DFT results

RPBE gives cubic TaMnNiAl in F-43m (using the TaMnIrAl cell parameters) an electronic DOS in a window of about ±0.2 eV centered on the Fermi energy of 0.847 states/eV per atom, an average electron speed at the Fermi level of 2.666 10⁵ m/s and a maximum local spin moment of 0.005 μ_B.

PBEsol predicts that orthorhombic platinum diarsenide in Pnnm has an electronic DOS in a window of about ±0.2 eV centered on the Fermi energy of 0.122 states/eV per atom.

LDA predicts that monoclinic Pd3Ni3GeSi2 in Pm (uniaxial strain ε = -1.5% along [100]) has an electronic DOS in a window of about ±0.2 eV centered on the Fermi energy of 0.251 states/eV per atom.

PBEsol predicts that Cu2NiSn in Amm2 (-1% biaxial strain in the (001) plane) has an electronic DOS in a window of about ±0.2 eV centered on the Fermi energy of 0.438 states/eV per atom, a strain energy of 1.868 meV per atom and a mean in-plane normal stress in the tension-positive convention of -2.172 GPa.

RPBE predicts that cubic Ga4C in P-43m (under 2 GPa pressure) has an electronic DOS in a window of about ±0.2 eV centered on the Fermi energy of 0.322 states/eV per atom.

LAK predicts that tetragonal Gd2AsO2 in I4/mmm has an electronic DOS in a window of about ±0.2 eV centered on the Fermi energy of 0.165 states/eV per atom, a spin polarisation near the Fermi level of -2.67 % and a maximum local spin moment of 6.709 μ_B.

LDA (VWN) predicts that tetragonal SRO in I4/mcm (under biaxial strain of +1.5% in the (110) plane) has an electronic DOS in a window of about ±0.2 eV centered on the Fermi energy of 0.699 states/eV per atom, a spin polarisation near the Fermi level of -12.08 % and a maximum local spin moment of 0.806 μ_B. Experimentally, unstrained SrRuO3 (perovskite, Pnma) has an ordered moment of 1.4 μB (for Ru, neutron diffraction).

PBE gives hcp iridium in P63/mmc an electronic DOS in a window of about ±0.2 eV centered on the Fermi energy of 1.243 states/eV per atom, a VRH shear modulus G of 145.0 GPa, a Young's modulus (Voigt–Reuss–Hill average) of 381.8 GPa and an energy relative to fcc of 68.82 meV per atom. Experimentally, Ir (fcc, Fm-3m) has a shear modulus of 209 GPa and a Young's modulus of 515 GPa.

r2SCAN predicts that Co2PdNi2 in R-3m (at 20 GPa) has an electronic DOS in a window of about ±0.2 eV centered on the Fermi energy of 0.996 states/eV per atom, a spin polarisation near the Fermi level of -72.42 % and a maximum local spin moment of 1.924 μ_B.

PBE predicts that cubic iron in Fm-3m has an electronic DOS in a window of about ±0.2 eV centered on the Fermi energy of 1.478 states/eV per atom, an average electron speed at the Fermi level of 3.766 10⁵ m/s, a spin polarisation near the Fermi level of 13.28 %, a VRH shear modulus G of 141.7 GPa, a Young's modulus (Voigt–Reuss–Hill average) of 348.8 GPa and an energy relative to the body-centred cubic (bcc) structure of 147.9 meV per atom. When Fe (bcc, Im-3m) is measured, the Young's modulus is 200 GPa (298 K). When Fe (α bcc, Im-3m) is measured, the shear modulus is 82 GPa.

r2SCAN gives Fe2CoPd in P4/mmm an electronic DOS in a window of about ±0.2 eV centered on the Fermi energy of 0.398 states/eV per atom, an average electron speed at the Fermi level of 5.212 10⁵ m/s, a spin polarisation near the Fermi level of -40.94 % and a maximum local spin moment of 3.178 μ_B.

PBEsol+D3(BJ) predicts that Na3Sb in Pmm2 (on the lattice of Ag3Sb) (remark: doubtful) has an electronic DOS in a window of about ±0.2 eV centered on the Fermi energy of 0.257 states/eV per atom.

LDA predicts that rhombohedral RuNi in R-3m (under biaxial strain of +0.8% in the (0001) plane) has an electronic DOS in a window of about ±0.2 eV centered on the Fermi energy of 1.270 states/eV per atom, an average electron speed at the Fermi level of 3.877 10⁵ m/s and a strain energy of 2.758 meV per atom.

RPBE gives TaNbN in P3m1 an electronic DOS in a window of about ±0.2 eV centered on the Fermi energy of 0.377 states/eV per atom and an average electron speed at the Fermi level of 6.429 10⁵ m/s.

LDA (VWN) gives rhombohedral dibarium nitride in R-3m an electronic DOS in a window of about ±0.2 eV centered on the Fermi energy of 0.666 states/eV per atom and an average electron speed at the Fermi level of 2.743 10⁵ m/s.

PBE+U predicts that cubic CaVO3 in Pm-3m has an electronic DOS in a window of about ±0.2 eV centered on the Fermi energy of 0.272 states/eV per atom, a spin polarisation near the Fermi level of 100 % and a maximum local spin moment of 1.111 μ_B.

LDA predicts that Cu2NI in I-4m2 has an electronic DOS in a window of about ±0.2 eV centered on the Fermi energy of 0.658 states/eV per atom and an average electron speed at the Fermi level of 3.542 10⁵ m/s.

rVV10 gives Re2S3Te in P3m1 an electronic DOS in a window of about ±0.2 eV centered on the Fermi energy of 0.768 states/eV per atom, a spin polarisation near the Fermi level of 9.74 % and a maximum local spin moment of 0.312 μ_B.

PBE gives VWSe2Te2 in P3m1 an electronic DOS in a window of about ±0.2 eV centered on the Fermi energy of 0.164 states/eV per atom, a spin polarisation near the Fermi level of -51.39 % and a maximum local spin moment of 1.137 μ_B.

revPBE predicts that orthorhombic Ti2NbVSi4 in Pmm2 has an electronic DOS in a window of about ±0.2 eV centered on the Fermi energy of 0.623 states/eV per atom.

PBEsol gives orthorhombic TiVO4 in Cmmm an electronic DOS in a window of about ±0.2 eV centered on the Fermi energy of 0.484 states/eV per atom, a spin polarisation near the Fermi level of 99.04 % and a maximum local spin moment of 0.923 μ_B.

PBE+D3(BJ) predicts that face-centered cubic thallium has an electronic DOS in a window of about ±0.2 eV centered on the Fermi energy of 0.601 states/eV per atom, a direction-averaged Drude plasma frequency of 8.944 eV and a ⟨ρλ⟩ (orientational average) of 7.988 10⁻¹⁶ Ω m².

TPSS predicts that AuCd-type MoIr has an electronic DOS in a window of about ±0.2 eV centered on the Fermi energy of 0.667 states/eV per atom and an average electron speed at the Fermi level of 5.794 10⁵ m/s.

r2SCAN predicts that orthorhombic Cs2TaPAs in Immm (remark: doubtful) has an electronic DOS in a window of about ±0.2 eV centered on the Fermi energy of 0.662 states/eV per atom.